Task: estimate the PBEsol on r²SCAN geometries result for V_Re at the I2 basal-plane stacking fault on (0001) in Re in P63/mmc (remark: not checked against measurements; the reference site may not be converged).
Answer: segregation energy at the site closest to the fault plane (negative = bound) -0.002 eV and segregation energy at the lowest-energy site near the fault (negative = bound) -0.018 eV

Task: estimate the r2SCAN meta-GGA result for Li on an interstitial site at the growth-type I1 stacking fault on (0001) in GaN in P63mc (in the q = +1 charge state) (remark: not checked against measurements).
Answer: minimum segregation energy over sites in the planar fault, for the side of the polar fault on which the defect has the lower energy, negative if bound to the fault -0.264 eV